Calculations on a freestanding rutile-type TiO₂ (P42/mnm) nanosheet with (110) faces and a thickness of 4 cation layers (2×1 cell, 1 × (O → 2 Cl) on each face, 38 Å² cell) with r²SCAN+rVV10 (remark: not checked against measurements) yield a mean bond distance for surface chlorine with 1 nearest-neighbour cation of 2.20 Å, a mean q_Bader of surface Cl bound to 1 cation of -0.49 e, a ⟨M–Cl⟩ bond length of 2-coordinated surface Cl atoms of 2.43 Å, a mean Bader charge of 2-coordinate chlorine at the surface of -0.60 e, a ⟨M–O⟩ bond length of 2-coordinated surface O atoms of 1.80 Å and a mean Bader charge of 2-coordinate oxygen at the surface of -0.97 e.